Calculated properties

We ran GFN1-xTB (tight binding) on Co3NiSi8 (Cmmm, no. 65) ((001)-plane biaxial strain: -4.5%) and found that its E_strained − E_unstrained is 44.40 meV/atom and its average in-plane stress (σxx + σyy)/2 (tensile > 0) is -13.06 GPa.
When a freestanding sheet of BN (-1% in-plane biaxial strain) is calculated with PBE, the E_strained − E_unstrained is 6.278 meV/atom and the mean in-plane stress (σxx + σyy)/2 (negative in compression) is -3.719 N/m.